hexagonal GaN, Ga-on-N antisite, charge +1, spin 3/2, about C3v symmetry, nucleus: N with 4 Ga at 1.92 to 1.95 Å, 3.23 Å from the atom with the most spin, mean of 3 alike by r²SCAN on HSE06 geometries => C_Q(¹⁴N) 0.57 MHz, integrated spin magnetization in the atom's Voronoi volume 0.085 electrons
clean W(110), reaction C6H6 → C6H5* + H* (by C-H scission), 1.13 nm² surface unit cell by r²SCAN+rVV10 => transition-state Bader charge of the reacting W atom 0.35 e, transition-state Bader charge of the reacting C atom -0.46 e, transition-state Bader charge of the reacting H atom -0.14 e
TS geometry for migration of atomic carbon into the PtSi(011) surface terminated by Si, axes b < a < c, 1.3 C atoms/nm², between its most stable site on the surface and that up to 2.37 Å deep by rev-vdW-DF2 (remark: the saddle leads to a state with a displaced host atom) => C vibrational frequency (lower of two transverse modes, frozen lattice) 514 1/cm, C vibrational frequency (higher of two transverse modes, frozen lattice) 747 1/cm
gaseous SiHCl2I, name: dichloroiodosilane by CCSD(T)//ωB97X-D3(BJ) => vertical IP 10.12 eV, adiabatic IP 9.76 eV